| formula | system | theory | remark | result |
|---|---|---|---|---|
| BF3 adsorbed on bare wurtzite ZnO(10-10) | coverage 0.75 per nm², intact | r²SCAN+rVV10 | not checked against measurements | energy of adsorption, negative when adsorption is favorable -1.90 eV |
| capacitor at V = 0 (film: wurtzite Al0.86B0.14N (0001), both electrodes: VN (111) with V termination) | 8 cation planes, zigzag-chain alloy, strained NaCl-structure VN electrodes, single domain, cation planes numbered from the interface behind the polarization | r²SCAN+rVV10 | not checked against measurements; an interface reacted | layer-resolved density of states at EF for cation layer 7 0.0035 per eV per cation; layer-resolved density of states at EF for cation layer 8 0.020 per eV per cation |